Al2La2Ge (Cmcm, no. 63), (100) slab, 8.2 Å thick film / r2SCAN meta-GGA (remark: doubtful: the cells may differ in a second way, such as a distortion that only some of them made, so their differences needn't come from the stated change) / γ_surf 1.04 J m-2
PtNaRbF6 (P312, no. 149), Na_i (q = 0) defect, periodic cell with 27 atoms / r2SCAN meta-GGA / maximum displacement of a host atom from its unrelaxed position 0.256 Å
AlCo7 (Fm-3m, no. 225), B_i (q = 0) defect, periodic cell with 32 atoms / PBEsol+DMFT / maximum dynamically screened moment of a d shell in the paramagnetic state 0.676 μB / maximum instantaneous local moment of a d shell 1.615 μB
chalcopyrite GaCuS2, Sb_S defect, 1 out of 16 / DFT (PBEsol) / substitution energy 2.15 eV